Calculated properties

Crystal & Case & Functional & Remark & ⁶⁹Ga isotropic hyperfine coupling [MHz] & Anisotropic part (A∥ − a$_{iso}$)/2 of the ⁶⁹Ga hyperfine interaction [MHz] \\
\hline
GaN & Mo interstitial defect (Mo$_\text{i}$), charge +1, spin 1/2, about C3v symmetry, nucleus: Ga with 4 N at 1.92 to 1.95 Å, 4.13 Å from the atom with the most spin, mean of 3 alike & DD-PBE0 on HSE06 geometries & the isotropic part lacks core polarization & -6.15 & 0.89 \\